Within DFT-r2SCAN, NiIrGa intermetallic (space group No. 156) is found to have an absolute value of the spin moment μ_S at the Ir site (SOC included) of 0.15 Bohr magnetons and a total spin magnetic moment with spin-orbit coupling of 0.48 μB per formula unit.
Within r2SCAN+rVV10, the thallium cerium scandium sulfide Tl3Ce3ScS8 (space group No. 166) is found to have an absolute value of the spin moment μ_S at the Ce site (SOC included) of 0.70 Bohr magnetons.
the rubidium thallium manganese chloride Rb2TlMnCl6 (space group No. 2) was studied in r2SCAN+U+rVV10, where its absolute value of the spin moment μ_S at the Mn site (SOC included) equals 4.31 Bohr magnetons.
the thallium indium protactinium selenide Tl2InPaSe4 (space group No. 10) was studied in r2SCAN+rVV10, where its absolute value of the spin moment μ_S at the Pa site (SOC included) equals 0.58 Bohr magnetons.
the rubidium actinium molybdenum oxide RbAcMo2O7 (space group No. 123) was studied in r2SCAN+U, where its absolute value of the spin moment μ_S at the Mo site (SOC included) equals 0.40 Bohr magnetons.
Within r2SCAN+rVV10, the cerium uranium selenide CeU2Se6 (space group No. 12) is found to have an absolute value of the spin moment μ_S at the Ce site (SOC included) of 0.71 Bohr magnetons and an absolute value of the spin moment μ_S at the U site (SOC included) of 1.64 Bohr magnetons.
the barium iridium oxide BaIrO4 (space group No. 2) was studied in DFT-r2SCAN, where its absolute value of the spin moment μ_S at the Ir site (SOC included) equals 0.31 Bohr magnetons.
AcNp2O8 (space group C2/m) was studied in DFT-r2SCAN, where its absolute value of the spin moment μ_S at the Np site (SOC included) equals 0.38 Bohr magnetons and its total spin magnetic moment with spin-orbit coupling equals 0.87 μB per formula unit.
As2NaO7Yb (space group No. 5) was studied in DFT-r2SCAN, where its absolute value of the spin moment μ_S at the Yb site (SOC included) equals 0.87 Bohr magnetons and its total spin magnetic moment with spin-orbit coupling equals 0.92 μB per formula unit.
Within DFT-r2SCAN, the thallium actinium osmium oxide Tl3AcOs2O9 (space group No. 164) is found to have an absolute value of the spin moment μ_S at the Os site (SOC included) of 0.47 Bohr magnetons.
Within DFT-r2SCAN, Na5EuTaP4 (space group Cc) is found to have an absolute value of the spin moment μ_S at the Eu site (SOC included) of 6.75 Bohr magnetons and a total spin magnetic moment with spin-orbit coupling of 6.98 μB per formula unit.
Within r2SCAN+U, AcFe2O8Rh (space group No. 10) is found to have an absolute value of the spin moment μ_S at the Fe site (SOC included) of 3.68 Bohr magnetons and an absolute value of the spin moment μ_S at the Rh site (SOC included) of 0.52 Bohr magnetons.
the thallium titanium bromide Tl3TiBr6 (space group No. 14) was studied in r2SCAN+U+rVV10, where its absolute value of the spin moment μ_S at the Ti site (SOC included) equals 0.89 Bohr magnetons and its total spin magnetic moment with spin-orbit coupling equals 1.00 μB per formula unit.
Ta2Fe3Sn intermetallic (space group No. 194) was studied in DFT-r2SCAN, where its absolute value of the spin moment μ_S at the Ta site (SOC included) equals 0.18 Bohr magnetons and its absolute value of the spin moment μ_S at the Fe site (SOC included) equals 2.50 Bohr magnetons.
CoPt2Cu intermetallic (space group No. 123) was studied in DFT-r2SCAN, where its absolute value of the spin moment μ_S at the Co site (SOC included) equals 2.22 Bohr magnetons, its absolute value of the spin moment μ_S at the Pt site (SOC included) equals 0.27 Bohr magnetons and its total spin magnetic moment with spin-orbit coupling equals 2.64 μB per formula unit.
Within r2SCAN+rVV10, the cesium scandium neptunium selenide Cs3Sc3NpSe8 (space group No. 166) is found to have an absolute value of the spin moment μ_S at the Np site (SOC included) of 2.89 Bohr magnetons.
Hf2CrZn intermetallic (space group No. 123) was studied in DFT-r2SCAN, where its absolute value of the spin moment μ_S at the Hf site (SOC included) equals 0.21 Bohr magnetons, its absolute value of the spin moment μ_S at the Cr site (SOC included) equals 2.16 Bohr magnetons and its total spin magnetic moment with spin-orbit coupling equals 1.50 μB per formula unit.
Within r2SCAN+U, MnO8S2Tl (space group No. 2) is found to have an absolute value of the spin moment μ_S at the Mn site (SOC included) of 3.41 Bohr magnetons.
Within DFT-r2SCAN, the strontium osmium nitride Sr3OsN3 (space group No. 176) is found to have an absolute value of the spin moment μ_S at the Os site (SOC included) of 0.54 Bohr magnetons and an absolute value of the spin moment μ_S at the N site (SOC included) of 0.17 Bohr magnetons.
U2RhSi3 (space group P6/mmm) was studied in DFT-r2SCAN, where its absolute value of the spin moment μ_S at the U site (SOC included) equals 2.13 Bohr magnetons.
Within r2SCAN+rVV10, the chromium telluride CrTe2 (space group No. 186) is found to have an absolute value of the spin moment μ_S at the Cr site (SOC included) of 2.96 Bohr magnetons, an absolute value of the spin moment μ_S at the Te site (SOC included) of 0.20 Bohr magnetons and a total spin magnetic moment with spin-orbit coupling of 2.54 μB per formula unit.
the barium magnesium plutonium sulfide Ba2MgPuS5 (space group No. 36) was studied in r2SCAN+rVV10, where its absolute value of the spin moment μ_S at the Pu site (SOC included) equals 3.80 Bohr magnetons and its total spin magnetic moment with spin-orbit coupling equals 3.86 μB per formula unit.
Within r2SCAN+rVV10, the sodium plutonium chloride NaPuCl5 (space group No. 15) is found to have an absolute value of the spin moment μ_S at the Pu site (SOC included) of 3.68 Bohr magnetons and a total spin magnetic moment with spin-orbit coupling of 3.85 μB per formula unit.
Within DFT-r2SCAN, MgTaCoIr (space group F-43m) is found to have an absolute value of the spin moment μ_S at the Co site (SOC included) of 1.51 Bohr magnetons.